Crystal; Symmetry; Case; Theory; Calculated band-gap energy [eV]; measured
Cd2ZnO3; Cc; -; HSE; 1.26; -
hexagonal LuNi3Cu2; P6/mmm, no. 191; -; HISS+SOC; 0.00; -
trigonal ordered In0.5Al1.5NAs; P3m1, no. 156; under biaxial strain of +1% in the (11-20) plane; vdW-DF2; 0.00; -
tetragonal ReNi8; I4/mmm, no. 139; -; HISS; 0.00; -
ZrO2; P42/nmc; +2% biaxial strain in the (100) plane, other dimensions held; evGW0@PBEsol; 5.90; unstrained ZrO2 (tetragonal, P42/nmc): band gap = 5.8 eV
monoclinic Ca2Co2CSi; C2/m, no. 12; -; r²SCAN; 0.00; -
SnGe2Si5; R3m; -; HSE; 0.61; -
orthorhombic CrAu5; Cmmm, no. 65; under biaxial strain of -2.25% in the (001) plane; HSE; 0.00; -